Calculated properties

Task: estimate the PBEsol on rescaled r2SCAN geometries result for a freestanding 0.25-nm-thick (110)-oriented thin film of copper (Fm-3m) (thickness 2 ML, temperature 300 K, current direction [001]) (remark: not checked against measurements).
Answer: ballistic conductance per width (Fermi level shifted by -0.2 eV) 4.04 G₀/nm, ballistic conductance per width (Fermi level shifted by -0.1 eV) 4.27 G₀/nm, ballistic conductance per width (Fermi level shifted by +0.1 eV) 4.60 G₀/nm and ballistic conductance per width (Fermi level shifted by +0.2 eV) 4.76 G₀/nm

Task: estimate the r2SCAN meta-GGA result for Ti at the coincidence interface of Ru(0001) with Ti(0001) (interfacial solute density of one atom per 1.01 nm², 16:13 surface cells in coincidence at 13.9°, titanium layer strained by 2.2% and 2.2%) (remark: not checked against measurements; an idealized interface, with no sites tried inside the Ti; the conductor would break within itself first).
Answer: free-surface segregation energy from a substitutional site in bulk Ru (negative if bound) (solute on the Ru fracture surface) -0.63 eV

Q: What does r2SCAN+rVV10 give for an isolated slab with 8 metal-atom layers built from bulk non-polar Pbcn ZrO2 in the (011) orientation (indices defined for lattice constants 5.0, 5.6, 5.2 Å, nothing adsorbed) (remark: not checked against measurements; the Pbcn crystal isn't quite a minimum; the film left that phase as it relaxed, and what it became depends on the search; the k-mesh can miss a band edge)?
A: The ionisation energy (mean of both faces) is 6.75 eV, the electron affinity (mean of both faces) is 2.23 eV and the calculated band gap (counting any surface states) is 4.51 eV.

Task: estimate the r2SCAN+rVV10 result for HCl on mono-Cl-terminated Ge(100)-(2×1), both dimer atoms carrying one Cl each (non-dissociative adsorption, θ = 0.78 nm⁻²).
Answer: net Bader charge on the adsorbate 0.00 e and vacuum level shift on adsorption 0.24 eV